| Crystal | Symmetry | System | Functional | Result |
|---|---|---|---|---|
| TiZrS2Se2 | Pm, no. 6 | +2.4% (100) biaxial strain, out-of-plane dimension fixed | DFT-LDA | average DOS within approximately ±0.2 eV of the Fermi level 0.108 states/eV per atom |
| NiCoFeMn | P4mm, no. 99 | with the lattice vectors of MnFePdNi | DFT (PBEsol) | calculated E_gap 0.00 eV |